Simulation summary

When PuCa2NaBr8 [P2/m] is calculated with r²SCAN+rVV10, the m_e* is 28.00 m_e.
When PuCe3Sr4N8 [R-3m] is calculated with r2SCAN, the m_e* is 13.00 m_e.
When MnFeO(BO3) [Pnma] is calculated with r²SCAN+U, the m_e* is 6.80 m_e.
When K4AgF5 [I4/m] is calculated with r2SCAN, the m_e* is 0.65 m_e.
We ran r²SCAN+rVV10 on LiRb2SbS4 [Fddd] and found that its m_e* is 0.62 m_e.
We ran r2SCAN on NbO5As [Pnma] and found that its m_e* is 1.00 m_e.
We ran r²SCAN+rVV10 on AgLa2TlS4 [Cmcm] and found that its m_e* is 0.97 m_e.
When PrOF [R-3m] is calculated with r2SCAN, the m_e* is 1.20 m_e.
When LiZrO5P [C2/c] is calculated with r2SCAN, the m_e* is 2.10 m_e.
When Sc2Pr2BaO7 [P4_2/mnm] is calculated with r2SCAN, the m_e* is 0.84 m_e.
When PuZnKS3 [Cmcm] is calculated with r²SCAN+rVV10, the m_e* is 4.30 m_e.
When KMoCl6 [Cm] is calculated with r²SCAN+U+rVV10, the m_e* is 1.60 m_e.
When AgCrS2 [P63/mmc] is calculated with r2SCAN, the m_e* is 0.66 m_e.
We ran r2SCAN on AgRhF4 [C2/c] and found that its m_e* is 2.80 m_e.
We ran r²SCAN+U on Ba2YWO6 [P42/m] and found that its m_e* is 0.77 m_e.
We ran r²SCAN+rVV10 on CsLa3CBr6 [C2/m] and found that its m_e* is 3.10 m_e.
When C8H4B2S6 [P21/c] is calculated with r²SCAN+rVV10, the m_e* is 5.00 m_e.
We ran r2SCAN on IrLiF5 [C2/c] and found that its m_e* is 26.00 m_e.
When Ba3Pb2B3O9Br [C222_1] is calculated with r2SCAN, the m_e* is 3.20 m_e.
When BePH [C2/m] is calculated with r²SCAN+rVV10, the m_e* is 0.53 m_e.
When BaCuBe2F8 [C2/m] is calculated with r2SCAN, the m_e* is 38.00 m_e.
When InBrCl4 [C2/c] is calculated with r²SCAN+rVV10, the m_e* is 6.50 m_e.
We ran r²SCAN+rVV10 on LiCsSiAs2 [Cmme] and found that its m_e* is 0.54 m_e.
We ran r²SCAN+U on SnCrZnF6 [Cc] and found that its m_e* is 1.40 m_e.